First-principles data

Calculations on the band of the bend of OH bonded to Si (mixed with the Si-O stretch of OH bonded to Si; motion of the slab's own bonds; the higher in wavenumber of 2 such; one mode per cell) at the reacting site after the step Mo(CO)6 → Mo(CO)5* + CO on hydroxylated (101) face of α-cristobalite SiO₂ with 4.9 OH nm⁻² present as single silanols (1.6 nm² cell) with r2SCAN+rVV10 (remark: the product may have lower forms) yield a relative contribution of the named vibration to the band of 55 %.